| compound | space group | case | method | result |
|---|---|---|---|---|
| Sr2Mg2SiGe | P4mm | -0.75% uniaxial strain along [110] | SCAN | density of electronic states g(E) within roughly 0.2 eV on either side of the Fermi level 0.052 states/eV per atom; strain energy 0.390 meV atom⁻¹; axial stress under uniaxial loading (tensile positive) -0.653 GPa |
| ThCr2Si2-type LaNi₂As₂ | - | ε_biax = +0.75% in the (001) plane | r2SCAN meta-GGA | density of electronic states g(E) within roughly 0.2 eV on either side of the Fermi level 0.451 states/eV per atom; strain energy 0.363 meV atom⁻¹; direction-averaged in-plane stress σ_ip (positive for tension) 0.582 GPa |
| orthorhombic intermetallic HfNb₅Pd₂ | Immm, orthorhombic | ε_biax = -2% in the (100) plane | DFT (PBEsol) | density of electronic states g(E) within roughly 0.2 eV on either side of the Fermi level 0.977 states/eV per atom; strain energy 5.793 meV atom⁻¹; direction-averaged in-plane stress σ_ip (positive for tension) -2.823 GPa |
| cubic intermetallic Pt₃Cd | Pm3̄m, cubic | ε_biax = -0.8% in the (001) plane | DFT-LDA | density of electronic states g(E) within roughly 0.2 eV on either side of the Fermi level 0.867 states/eV per atom; mean Fermi speed 4.530 10⁵ m/s; strain energy 1.201 meV atom⁻¹; direction-averaged in-plane stress σ_ip (positive for tension) -1.695 GPa |
| tetragonal intermetallic CaSc₂Ir₃ | P4/mmm, tetragonal | - | SOGGA | density of electronic states g(E) within roughly 0.2 eV on either side of the Fermi level 0.385 states/eV per atom |
| cubic titanium antimonide (Ti₃Sb) | Pm3̄n, cubic | - | DFT (PBEsol) | density of electronic states g(E) within roughly 0.2 eV on either side of the Fermi level 1.653 states/eV per atom |
| tetragonal intermetallic PtNi₂Co₃ | P4/mmm, tetragonal | - | OFR2 | density of electronic states g(E) within roughly 0.2 eV on either side of the Fermi level 1.003 states/eV per atom; spin polarisation of the electronic states near the Fermi level -68.83 %; maximum local spin moment 1.804 μB |
| TaMoW6 | Cmmm | - | HSE12s | density of electronic states g(E) within roughly 0.2 eV on either side of the Fermi level 0.310 states/eV per atom |